Task: estimate the r²SCAN result for Ti6CoSe2 [P-62m].
Answer: density of electronic states g(E) within roughly 0.2 eV on either side of the Fermi level 0.642 states/eV per atom